Formula; Symmetry; System; Theory; Remark; Result
diamond cubic silicon; -; interstitial technetium, charge 0, spin 1/2, about D2d symmetry, nucleus: Si with 4 Si at 2.35 to 2.36 Å, 8.17 Å from the atom with the most spin, mean of 8 alike; DD-PBE0 on HSE06 geometries; sensitive to the k-mesh; net spin on the atom (in its Voronoi cell) 0.004 electrons
4H-SiC; P63mc; As on Si's site next to a vacancy of C, 4H polytype, charge 0, spin 1/2, on the hexagonal site of Si and the quasi-cubic site of C, about Cs symmetry, nucleus: Si with 3 C at 1.87 to 1.98 Å, 3.04 Å from the atom with the most spin, mean of 2 alike; PBEsol on HSE06 geometries; -; net spin on the atom (in its Voronoi cell) 0.078 electrons
monoclinic hafnium oxide; P21/c, #14; titanium-for-hafnium substitution paired with a missing oxygen atom, charge 0, spin 1, on the O site with 3 Hf at a mean 2.08 Å, about C1 symmetry, nucleus: Hf with 6 O at 2.01 to 2.24 Å, 3.35 Å from the atom with the most spin; r²SCAN on HSE06 geometries; -; net spin on the atom (in its Voronoi cell) 0.169 electrons
beta-Si3N4; P63/m; Ti on Si's site next to a vacancy of N, charge -2, spin 1/2, on the N site with 3 Si at a mean 1.74 Å, about Cs symmetry, nucleus: Si with 4 N at 1.68 to 1.75 Å, 3.29 Å from the atom with the most spin; PBEsol on HSE06 geometries; -; net spin on the atom (in its Voronoi cell) 0.006 electrons
α-quartz silica; P3221, #154; gallium-for-silicon substitution paired with a nitrogen-for-oxygen substitution, charge +1, spin 1/2, about C1 symmetry, nucleus: Si with 4 O at 1.58 to 1.73 Å, 2.83 Å from the atom with the most spin; PBEsol on HSE06 geometries; -; net spin on the atom (in its Voronoi cell) 0.006 electrons
HfZrO4; Pc; F on O's site, polar orthorhombic phase, Hf and Zr in alternate (001) planes, charge 0, spin 1/2, on the O site with 1 Hf and 2 Zr at a mean 2.11 Å, about C1 symmetry, nucleus: Hf with 7 O at 2.04 to 2.27 Å, 3.49 Å from the atom with the most spin; HSE06; -; "net spin on the atom (in its Voronoi cell) 0.006 electrons; net d spin on the atom (in its PAW sphere) 0.006 electrons"